| compound | space group | theory | CBM effective mass [m0] |
|---|---|---|---|
| K4InBr5 | I4/m | MS-B86bl | 0.53 |